We ran DFT-HSE06 on Sc₄ZrFe₅ (space group P4/mmm, no. 123) (remark: doubtful: it relaxed to a cell whose proportions differ from the given one's by over 8%) and found that its calculated electronic band gap is 0.00 eV.
When Al2W2O7 (space group C2/m) (at 5 GPa) is calculated with r2SCAN+SOC, the DOS near EF (about ±0.4 eV) is 0.225 states/eV per atom.
We ran HSE06@PBE on ordered Cs₀.₅Rb₀.₅H (space group P4/mmm, no. 123) (+2.4% biaxial strain in the (110) plane, other dimensions held) and found that its calculated lowest direct bandgap is 3.821 eV.
We ran DFT-r2SCAN on Ta₂CrGe₃C₆ (space group P3m1, no. 156) and found that its average volume per atom is 12.7 Å3/atom.
When Ba₃SiCl₂ (space group Immm, no. 71) is calculated with PET-MAD-S 1.6 (machine-learned potential), the average volume per atom is 36.6 Å3/atom.
When Ta₄CoW₅ (space group P4/mmm, no. 123) is calculated with DFT-HSE06, the calculated electronic band gap is 0.00 eV.
When hexagonal LiO (space group P63/mmc) (+1.5% uniaxial strain along [1-100]) is calculated with DFT-r2SCAN (remark: doubtful), the hole effective mass (harmonic mean over directions) is 2.486 m₀.
We ran DFT-PBEsol on purple plague (AuAl2) (space group Fm-3m) (+1.5% shear strain between [001] and [110]) and found that its DOS near EF (about ±0.2 eV) is 0.304 states/eV per atom, its average Fermi velocity is 10.87 10⁵ m/s, its strain energy is 0.465 meV/atom and its shear stress is 0.606 GPa.